compound & symmetry & system & theory & result \\
\hline
NdB$_{3}$O$_{6}$ & Pbcn, #60 & - & r2SCAN & formation energy from the elements -2.90 eV/atom \\
ZnAlNOF6 & Pnma & - & r2SCAN & mass density 3.23 g/cm3; energy above the convex hull of competing phases -9 meV atom⁻¹; energy of cohesion 4.27 eV/atom \\
ordered K$_{0.5}$Na$_{0.5}$AlSb$_{4}$ & P2$_{1}$/m, #11 & - & HSE06 & computed smallest direct band-gap energy E$_{g}$,dir 0.69 eV \\
Bi$_{2}$S$_{3}$ & C2/m, #12 & - & r²SCAN+D4 & magnetic moment per atom 0.00 μB per atom \\
HfGeTe4 & P21/m & - & HSE06 & computed smallest direct band-gap energy E$_{g}$,dir 1.07 eV \\
BeB2S4 & I-4 & (110) surface & r2SCAN & surface energy per unit area 0.66 J/m² \\
LiVO3 & R3c & - & an optimally tuned hybrid (PBE-based) & computed optimally tuned hybrid-functional separation between the lowest direct gap and the fundamental gap 0.30 eV; tuned amount of Fock exchange in the short range 18.7 %; spread of the Wannier function used for tuning 1.10 Å² \\
Be5CO5 & Pmn21 & - & r2SCAN & formation energy from the elements -2.62 eV/atom \\